Computed values

We ran revTPSS on ordered Hf0.5Zr0.5O2 [I-4m2] and found that its theoretical band-gap energy is 4.19 eV. We ran HISS on C4 Si1 Ta1 V2 [P3m1] and found that its theoretical band-gap energy is 0.00 eV. When Ag1 Ni1 Sb2 [P-3m1] is calculated with HSE06, the theoretical band-gap energy is 0.00 eV. In experiments on unstrained MgSe (zinc blende, F-43m), the band gap is 4.05 eV (300 K). We ran PBEsol+D3 on rock-salt MgSe [Fm-3m] (-1.5% uniaxial strain along [111]) and found that its theoretical band-gap energy is 1.78 eV. When F2 H1 Tl1 [R-3m] (-0.5% uniaxial strain along [0001]) is calculated with DD-r²SCANH, the theoretical band-gap energy is 6.81 eV. In the lab, RhAsS (phase not stated) shows a band gap of 1.2 eV. We ran AM05 on RhAsS [Pca21] and found that its theoretical band-gap energy is 1.10 eV. We ran PBEsol on Ag1 Hg1 Mg2 Zn2 [C2/m] and found that its theoretical band-gap energy is 0.00 eV. We ran vdW-DF3-opt1 on O4 Si1 Ti1 [Cmmm] (at 20 GPa) and found that its theoretical band-gap energy is 1.11 eV. When ScIn2AuO6 [P-1] is calculated with HSE06, the theoretical band-gap energy is 3.36 eV. We ran HSEsol on Al1 O1 Sr3 [Pm-3m] (on the lattice of Sr3InO) and found that its theoretical band-gap energy is 0.00 eV. When Ag2 Cd1 Sn1 Te4 [I-42m] is calculated with HSE03, the theoretical band-gap energy is 0.40 eV. We ran r²SCAN0 on Rb2HfIBr5 [I4mm] and found that its theoretical band-gap energy is 4.73 eV.